{"compound": "PdAuF6", "space_group": "P-1", "method": "r2SCAN", "antiferromagnetic-to-paramagnetic transition temperature [K]": 15, "mean-field estimate of the ordering temperature [K]": 21, "paramagnetic Curie–Weiss temperature [K]": 7.3, "bandwidth of the spin-wave dispersion [meV]": 21, "largest spin-wave velocity [km s⁻¹]": 5.3, "lowest magnon propagation speed [km s⁻¹]": 1.7}
{"compound": "Sr3Y3ScS8", "space_group": "R-3m", "method": "r2SCAN", "B_0 [GPa]": 66}
{"compound": "YbSi2", "space_group": "P6/mmm", "method": "r2SCAN", "principal EFG component V_zz at the Si site [×10²¹ V/m²]": -1.94, "Si-site field-gradient asymmetry parameter": 0.00}
{"compound": "K2CoCl4", "space_group": "P21/c", "method": "r2SCAN+U+rVV10", "ΔE_hull [meV/atom]": 2, "D_calc [g/cc]": 2.42}
{"compound": "RbTlHgTe2", "space_group": "P2/c", "method": "r2SCAN+rVV10", "shortest Hg–Te bond length [Å]": 2.67, "shortest Tl–Te bond length [Å]": 3.16, "shortest Rb–Te bond length [Å]": 3.66}
{"compound": "LiGaP2Se6", "space_group": "P-31c", "method": "r2SCAN+rVV10", "enthalpy of formation [eV per atom]": -0.49}
{"compound": "HfNb6Mo2", "space_group": "C2/m", "method": "r2SCAN", "average Bader volume of Hf [Å³]": 15.7, "average Bader volume of Nb [Å³]": 17.5, "average Bader volume of Mo [Å³]": 19.9}
{"compound": "NbNi4Al", "space_group": "C2/m", "method": "r2SCAN", "reflectance at a wavelength of 450 nm [%]": 55, "reflectance at a wavelength of 550 nm [%]": 48, "reflectance at a wavelength of 633 nm [%]": 47, "reflectance at a wavelength of 650 nm [%]": 46}